Simulation summary

At the r²SCAN level, a neutral V_Al center (site 2 of 2) in HfZr12Al3 (P4/mmm) (32 atoms per supercell, pure elements as reference) shows an E_f of 3.68 eV.
At the BEEF-vdW level, the (010) surface of MoRuGe4 (P21/m) (5.2 Å film) (remark: doubtful: it includes the strain energy of another functional's geometry) shows a γ_surf of 1.26 J/m^2.
At the r2SCAN+D4 level, a neutral V_H center in LiOH (P4/nmm) (24-site supercell) shows a calculated electronic gap between occupied and empty levels of 1.572 eV.
At the r²SCAN level, the (001) surface of PdAgF4 (P21/c) (8.4 Å film) (remark: doubtful: a missing or small moment may come from starting with too little spin, or none) shows a calculated bandgap of 0.00 eV.
According to r²SCAN, Sc6As2SeS3 (C2) has a heat of formation of -1.94 eV atom⁻¹.
At the GGA-PBEsol level, a Ta_V center (site 2 of 3) in V5Mn6Ga (C2/m) (1/10 substitution) (remark: doubtful: it relaxed to a cell whose proportions differ from the given one's by over 8%) shows a near-Fermi-level density of states (DOS, window half-width ≈ 0.4 eV) of 0.654 states/eV per atom, a spin polarization P close to the Fermi level of -31.23 %, a net spin magnetisation per cell of 3.55 Bohr magnetons and a highest spin magnetic moment among all atomic sites of 0.684 Bohr magnetons.
According to SevenNet-l3i5 (machine-learned potential), a neutral V_Pt center (next to 5 Se and 1 Te) in a sheet of Pt2Se3Te (24 atoms per supercell, pure elements as reference) (remark: doubtful: it includes the strain energy of another functional's geometry) has an E_f of 2.22 eV.
At the r²SCAN level, a LaBi2Sb2(001) slab (Cmcm) (4.7 Å thick film) (remark: doubtful: it includes the strain energy of another functional's geometry) shows a γ_surf of 0.46 J/m^2.
At the r2SCAN+D3(BJ) level, vanadium at the Nb position in 1T-NbS2 (P-3m1) (1/9 substitution) shows a ΔE_sub of 0.20 eV.
According to MACE-MPA-0 (machine-learned potential), RhCoNiAl3 (P4mm) (remark: without LO-TO splitting) has a maximum zone-center phonon frequency (no LO-TO splitting) of 348 cm^-1.
At the r²SCAN level, a Pd_Si center in A15 Nb3Si (1/8 substitution) shows a cell length a of 5.110 Å, an average distance from the dopant site to its 12 nearest neighbors of 2.908 Å and a change in average atomic volume of 0.731 %.
At the HSE level, Ca3Pd2Ag7 (C2/m) shows a near-Fermi-level density of states (DOS, window half-width ≈ 0.4 eV) of 0.329 states/eV per atom.
At the PET-OMat-S (machine-learned potential) level, a neutral V_C center (next to 2 Mo, 1 Nb and 3 Ti) in Ti4NbMo3C4 (R3m) (24 atoms per supercell, pure elements as reference) shows an E_f of 2.18 eV.
According to r2SCAN+SOC, Ba2PdCuN (P4/mmm) has a near-Fermi-level density of states (DOS, window half-width ≈ 0.4 eV) of 0.255 states/eV per atom.
At the r2SCAN+D3(BJ)-ATM level, a neutral V_In center (site 2 of 4) in In2AlPSb2 (P3m1) (48 atoms per supercell, pure elements as reference) shows an E_f of 2.74 eV.
At the PET-MAD-S 1.6 (machine-learned potential) level, ScSn2Ge (Cmcm) shows a bulk modulus of 61 GPa.
At the r²SCAN level, the (001) surface of ScHf4N4 (I4/m) (6.7 Å film) shows a work function of 2.38 eV.
At the PET-OMat-S (machine-learned potential) level, Pd6NiAl2 (Fmmm) shows a lowest zone-center optical phonon frequency (negative if imaginary) of 94.00 cm^-1.
At the r2SCAN+SOC level, a TaRuSi(010) slab (Pnma) (3.8 Å thick film) shows a work function of 4.69 eV.
At the GGA-PBEsol level, a TiMoSi(001) slab (Pnma) (4.0 Å thick film) shows a near-Fermi-level density of states (DOS, window half-width ≈ 0.2 eV) of 0.847 states/eV per atom.
At the HSE level, an AlBN2(11-20) slab (R3m) (5.7 Å thick film) shows an ionisation energy of 6.06 eV.
At the HSE level, the (001) surface of KTlCl4 (I41/a) (3.8 Å film) shows a γ_surf of 0.06 J/m^2.
At the r²SCAN level, a neutral V_Se center (site 1 of 4) in NaCr5Se8 (C2/m) (28-site supercell) shows a net spin magnetisation per cell of 32 Bohr magnetons and a highest spin magnetic moment among all atomic sites of 3.426 Bohr magnetons.
According to OFR2, RuWO5 (Amm2) (biaxially strained by -0.75% in the ordered crystal's own (100) plane) has a near-Fermi-level density of states (DOS, window half-width ≈ 0.4 eV) of 0.267 states/eV per atom.